Simulation summary

compound  space group  case  theory  surface relaxation Δz of the outer O atoms (relative to the slab center, outward positive) [Å]
(011)-oriented BaCrP₂O₇ surface  P1̄  top layer O, then O and Ba  r²SCAN+U  -0.09